Simulation summary

With DFT-LDA, we obtain for InPd$_{2}$Sb (P$\bar{6}$m2) a density of states within about 0.4 eV of the Fermi energy of 0.489 states/eV per atom. Calculations on In substituting for Al (4-fold site) in Sr2Pt4CuAl3 (P-4m2) (1 in 12) with MS0 yield a density of states within about 0.4 eV of the Fermi energy of 0.432 states/eV per atom. With DFT (PBEsol), we obtain for tantalum substituting for titanium (12-fold site) in Ti$_{5}$Te$_{4}$ (I4/m) (1 of 15 replaced) a density of states within about 0.4 eV of the Fermi energy of 0.756 states/eV per atom. With DFT (PBEsol), we obtain for AlPtCa (Pbcm) a density of states within about 0.4 eV of the Fermi energy of 0.450 states/eV per atom. Calculations on ZnPt$_{2}$MgBa (I$\bar{4}$m2) with HSE03 yield a density of states within about 0.4 eV of the Fermi energy of 0.302 states/eV per atom. With DFT (r2SCAN), we obtain for magnesium substituting for aluminum in gamma-titanium aluminide (P4/mmm) (Mg doping level: 6.25%) a density of states within about 0.4 eV of the Fermi energy of 0.852 states/eV per atom. Calculations on a neutral Cu vacancy in AgCu2Cl4 (P-42m) (28-atom cell) with r2SCAN+rVV10 yield a density of states within about 0.4 eV of the Fermi energy of 0.699 states/eV per atom, a spin polarization near the Fermi level of -52.42 %, a net spin magnetization integrated over the cell of 4.959 Bohr magnetons and a maximum spin magnetic moment on a single atom of 0.450 Bohr magnetons. Calculations on Fe4Pt2Pd2GaSi2Ge (I4mm) with DFT (PBEsol) yield a density of states within about 0.4 eV of the Fermi energy of 0.644 states/eV per atom, a spin polarization near the Fermi level of -61.65 %, a maximum spin magnetic moment on a single atom of 1.998 Bohr magnetons and an alloy formation enthalpy from the P4mm parent compounds Fe$_{2}$PtPdSiGe and Fe$_{2}$PtPdGaSi of -0.549 meV per atom. With BEEF-vdW, we obtain for a neutral Ca-on-Mg antisite (14-fold site) in CaMg6Cu6 (P6/mmm) (39-atom cell) a density of states within about 0.4 eV of the Fermi energy of 0.420 states/eV per atom. With mBEEF, we obtain for Rh$_{7}$CuNb$_{8}$ (C2/m) (widely separated impurity pair) a density of states within about 0.4 eV of the Fermi energy of 0.815 states/eV per atom. Calculations on a neutral vacancy on the vanadium sublattice (site 1 of 2) in V$_{3}$HfC$_{4}$ (R$\bar{3}$m) (32-atom supercell) with r2SCAN+SOC yield a density of states within about 0.4 eV of the Fermi energy of 0.404 states/eV per atom. Calculations on zirconium substituting for scandium in AlCuSc$_{2}$ (P4/mmm) (Zr doping level: 2.78%) with DFT (r2SCAN) yield a density of states within about 0.4 eV of the Fermi energy of 0.640 states/eV per atom. Calculations on gold substituting for nickel in nickel disilicide (NiSi$_{2}$) (I4/mmm) (25% Au-doped, under -0.75% (001) epitaxial strain) with rev-vdW-DF2 yield a density of states within about 0.4 eV of the Fermi energy of 0.338 states/eV per atom. Calculations on SrPd2In (Pmmn) with SCAN+rVV10 yield a density of states within about 0.4 eV of the Fermi energy of 0.357 states/eV per atom. Calculations on cadmium substituting for antimony in SnPt$_{5}$Sb (P4/mmm) (1 of 4 replaced) with r2SCAN-L yield a density of states within about 0.4 eV of the Fermi energy of 0.298 states/eV per atom. Calculations on Au substituting for Ag in Ca2Ag (I4/mmm) (1 in 9) with DFT (PBEsol) yield a density of states within about 0.4 eV of the Fermi energy of 0.829 states/eV per atom.